Computed values

cubic HfMoZn4(110) surface (F-43m, cubic), sites: 2 / the study of adsorption in the RPA (on RPBE's orbitals and structures) / energy of CO on one atom less that at its best other site, in the RPA 0.57 eV
orthorhombic MgPd2(010) surface (Pnma, orthorhombic) / the study of adsorption in the RPA (on RPBE's orbitals and structures) / energy of CO on one atom less that at its best other site, in the RPA 0.17 eV / energy of H on one atom less that at its best other site, in the RPA 0.36 eV
hexagonal AlC2GaMo4(0001) surface (P-6m2, hexagonal) / the study of adsorption in the RPA (on RPBE's orbitals and structures) / energy of CO on one atom less that at its best other site, in the RPA -0.05 eV
tetragonal CaGe2Zn2(112) surface (I4/mmm, tetragonal) / the study of adsorption in the RPA (on RPBE's orbitals and structures) / energy of CO on one atom less that at its best other site, in the RPA -0.44 eV